Simulation summary

* Mn2ZnF6 [P4_2/mnm, No. 136]: r²SCAN with spin–orbit coupling magnetic anisotropy constant -0.081 MJ/m³, magnetic anisotropy energy -0.029 meV per magnetic atom